First-principles data

## CsCl-type IrAl(110) surface with an annealed, randomly deposited H coverage of 7.9 nm⁻², mean of 2 samples, 101 Å² surface cell
PBEsol + spin-orbit coupling + Boltzmann transport results
remark: the same calculation in r2SCAN missed its lab check on pure metals; a wider cell would probably scatter more
1 - p (0 for a specular surface): 0.381
surface-scattering contribution to the resistivity–thickness product per surface, thick-film limit, averaged over current directions: 16.52 μΩ cm nm
surface-scattering contribution to the resistivity–thickness product per surface, thick-film limit, current along [001]: 11.95 μΩ cm nm
surface-scattering contribution to the resistivity–thickness product per surface, thick-film limit, current along [1-10]: 20.96 μΩ cm nm

## gas-phase dissociation c-C5H10 → C5H9 (SMILES [CH]1CCCC1) + H, parent molecule: cyclopentane
ωB97M-V//ωB97X-D3(BJ) results
remark: not checked against measurements
bond strength (BDE, 0 K): 4.05 eV

## aqueous cleavage of the Si-O bond of Si(OH)2-O in the ring Si(OH)2O(Si(OH)2O)2 (a cluster model of strained SiO2) by HF with H3O⁺, 3 further explicit waters, etchant at 1 mol/L, its parts already together, associative path
ωB97M-V/SMD//B3LYP-D4 results
remark: this method missed its lab check
electronic energy of the product complex relative to the isolated reactants: -84.7 kJ mol⁻¹

## Si(100)-(2×1), with one F on each dimer atom, etch step (*Si)2(*SiF)CF → the surface without it + CF2(g) (CF2 leaving, with its neighbour's F; C in place of the reacting Si atom), 1.18 nm² cell
r2SCAN+rVV10 results
remark: for the first to leave a perfect terrace; its k-points omit Γ, so the gap may be too wide
top of the slab's occupied states relative to vacuum at the end of the step, with any evolved gas removed: -6.37 eV
E_LUMO of the reacted slab (E_vac = 0, any gas product removed): -5.62 eV

## low-density a-InGaZnO4 (ρ = 5.53 g/cm³), In atom (bonded to 6 O; 2.64 Å from the defect) at interstitial H (charge +1; as a hydroxyl; nearest metals In at 2.6 Å, In at 2.6 Å, Zn at 2.8 Å, Ga at 3.0 Å and Ga at 3.0 Å)
r2SCAN results
remark: not checked against measurements; a learned potential made the glass; without the cell's charged background, about 0.2 eV higher per unit of positive charge; with the core hole its sign may differ
initial-state indium 1s core-electron binding energy minus its mean value in the film without defects: 0.20 eV
initial-state In 1s core-level shift (CLS) from the same atom's binding energy in the pristine structure: 0.34 eV

## gas-phase reaction Si(CH3)3(OCH3) + SiH3NHSiH3 → Si(CH3)3(N(SiH3)2) + CH3OH, second reactant: a molecular model of an imide bridge; surface modeled: silicon nitride
transition-state theory with Eckart tunneling on r2SCAN-D4//ωB97X-D3(BJ) results
remark: not checked against measurements
log₁₀[k_∞(100 °C)/(cm³ molec⁻¹ s⁻¹)]: -38.0
log₁₀[k_∞(200 °C)/(cm³ molec⁻¹ s⁻¹)]: -33.4
log₁₀[k_∞(300 °C)/(cm³ molec⁻¹ s⁻¹)]: -30.4
log₁₀[k_∞(400 °C)/(cm³ molec⁻¹ s⁻¹)]: -28.2

## amorphous In-Ga-Zn oxide (In:Ga:Zn = 5:1:3), O atom (neighbours Ga at 1.89 Å (which has 4 O), Zn at 2.02 Å (4 O), In at 2.24 Å (6 O), In at 2.42 Å (5 O); 2.7 Å from the defect) at an O vacancy (charge 0; the missing O was bonded to 4 In; nearest metals In at 1.7 Å, In at 1.9 Å, In at 2.1 Å, In at 2.6 Å and Zn at 3.2 Å)
LAK with a full core hole on r2SCAN geometries results
remark: such values missed their lab check; a learned potential made the glass; it may ionize in a larger cell
O K-edge onset energy relative to that of the same atom in the defect-free cell: 0.05 eV
O K-edge NEXAFS centroid shift referenced to the same atom without the defect: -0.39 eV

## Mo at the coincidence boundary between Ru (0001) and WC-prototype TaN (0001) terminated by Ta, one solute atom per 1.01 nm², matched at 16:13 surface cells, rotated by 13.9°, TaN strained by 2.2% and 2.2%
RPBE results
remark: the same calculation in r2SCAN missed its lab check; an idealized interface, with no sites tried inside the TaN; the conductor would break within itself first
Rice-Wang ΔW_sep per solute, solute retained on the cleaved TaN surface (< 0 embrittling): 0.88 eV